Calculated properties

| formula | space group | case | experiment | functional | remark | result |
|---|---|---|---|---|---|---|
| beta-silicon nitride | - | (0001) surface, 5.8 Å slab | Si3N4 (phase not stated): mean surface energy = 1.8 J/m² (clean powder surface) | PBEsol+D3(BJ) | doubtful: it includes the strain energy of another functional's geometry | surface energy per unit area 3.27 J m-2 |
| In2MoO6 (indium molybdenum oxide) | P42/mnm, #136 | (0 0 1) surface, 19.3 Å slab | - | PET-MAD-S 1.6 (machine-learned potential) | - | surface energy per unit area 1.43 J m-2 |
| ordered ZnSe0.2Te0.8 | R3m, #160 | (11-20) surface, 6.4 Å slab | - | SevenNet-0 (machine-learned potential) | - | surface energy per unit area 0.23 J m-2 |
| Cd5S2SeTe2 | R3m, #160 | (11-20) surface, 6.5 Å slab | - | GGA-PBEsol | - | calculated minimum direct band gap 1.490 eV |
| ordered AlTe0.5Se0.5 | - | substitutional As on the Te site (As_Te) (site 3 of 3) in a sheet, x_As = 16.7% | - | HSE03 | - | VBM depth below vacuum 5.68 eV |
| Mg6ZnCd3O10 (magnesium zinc cadmium oxide) | Pm, #6 | - | - | HSE | doubtful: it includes the strain energy of another functional's geometry | ΔE_mix vs. R-3m Mg3Zn2O5 and R-3m Mg3Cd2O5 13.20 meV per atom |
| In4TeSe2S | Cm | sheet, 1 layer | - | r²SCAN+D3(BJ) | - | energy of cleavage 0.24 J m-2 |
| Ag | Fm-3m | (110) surface, 5.7 Å film | Ag (Fm-3m): mean surface energy = 1.12 J/m² (polycrystal) | CHGNet 0.3.0 (machine-learned potential) | - | surface energy per unit area 0.63 J m-2 |